First-principles data

Within r2SCAN+rVV10, Hf on Mg's site in Mg3CdTe4 (space group P-43m) (an ordered alloy) (remark: this charge state isn't settled) is found to have a distance between Hf and its nearest neighbor Te in the 0 charge state of 2.78 Å and a distance of the Hf atom from the lattice site, charge 0 of 0.45 Å.